crystal	symmetry	method	absorption of a small sphere in water (400 to 700 nm) [μm²/μm³]	absorption of a small sphere in water (700 to 1350 nm) [μm²/μm³]
rhombohedral N6Sc8Zr	R-3	r²SCAN	33	7.8